| Crystal | Symmetry | Method | Elastic constant C44 [GPa] | Poisson's ratio (Hill average) |
|---|---|---|---|---|
| AgPdHfSi₂ | #119 | PET-OMat-S (machine-learned potential) | 44.69 | 0.387 |